Q: What does r²SCAN give for Cs3RhH6 in Fm-3m?
A: The electron density of states mass is 1.1 m_e, the effective density of conduction states at 300 K is 3e+19 per cm³, the distance to the next conduction band is 0.00 eV, the hole mass is 45 m_e, the hole density of states mass is 41 m_e and the effective density of valence states at 300 K is 6.7e+21 per cm³.

Q: What does r²SCAN give for LaZr9O20 in P1?
A: The shear modulus is 73.2 GPa, the Young's modulus is 196 GPa, the Poisson ratio is 0.34, the density is 5.97 g/cm³, the hydrostatic bulk modulus is 197 GPa and the universal anisotropy index is 1.5.

Task: estimate the r²SCAN result for B$_6$Nb$_4$V in Cmmm.
Answer: mean interband ε2 from 800 to 2500 nm 36

Task: estimate the r²SCAN result for C$_4$La$_3$Ni in C2/m.
Answer: mean Bader basin volume (La) 22.4 Å³, mean Bader basin volume (Ni) 16.1 Å³ and mean Bader basin volume (C) 13.7 Å³